Within PBEsol, MnIrB2P2 in P1, no. 1 (remark: doubtful) is found to have a DOS within ~0.2 eV of E_F of 0.191 states/eV per atom. InB2Sb3 in Fmm2, no. 42 was studied in rev-vdW-DF2, where its formation energy from the elements equals 0.76 eV per atom.